DFT results

Compound, System, Method, Remark, Average bond length for the stretching mode [angstrom], Cartesian harmonic force constant k coupling the two atoms along their bond [eV/Å²]
Si(001)-(2×1):H surface, "band of the Ge-H stretch of GeH bonded to B, Ge and two Si (one mode per cell) at the reacting site after the step BH3(g) + H* → BH2* + H2(g) (at a surface Ge atom next to Ge), lateral cell size 2.4 nm²", r²SCAN+rVV10, the product may have lower forms, 1.548, 14.4